Calculations on the reaction Mo(N(CH3)2)4* → Mo(CH3NCH2)(N(CH3)2)3* + H* on Mo(110) precovered with 4.6 NH per nm² (supercell area of 1.75 nm²) with harmonic transition-state theory on optB88-vdW//rev-vdW-DF2 (remark: the same calculation in rev-vdW-DF2 missed its lab check on clean surfaces' barriers; may be too fast, as any rise to the separated fragments isn't counted) yield a log₁₀ of the forward rate constant kf (s⁻¹) at 200 °C of 9.7, a log₁₀ of the forward rate constant kf (s⁻¹) at 300 °C of 10.3, a log₁₀ of the forward rate constant kf (s⁻¹) at 400 °C of 10.7 and a base-10 logarithm of the reaction probability per incident gas molecule at 300 °C, if not blocked by the layer of 0.0.
Calculations on the hydrogenation of hfac* by H₂O* to hfacH* and OH* on Rh(211) (Hhfac: hexafluoroacetylacetone (enol), hfac: hexafluoroacetylacetonate) with harmonic transition-state theory on r2SCAN+rVV10//rev-vdW-DF2 (remark: the same calculation in rev-vdW-DF2 missed its lab check on barriers; the slab's lower magnetic state isn't used) yield a log10 of the forward rate constant in s⁻¹ at 200 °C, per site at unit coverages of 7.8, a log10 of the forward rate constant in s⁻¹ at 300 °C, per site at unit coverages of 8.4, a log10 of the forward rate constant in s⁻¹ at 400 °C, per site at unit coverages of 8.8 and a log₁₀(k_−1/s⁻¹), reverse step, per site with θ = 1 for each reacting adsorbate, T = 300 °C of 7.2.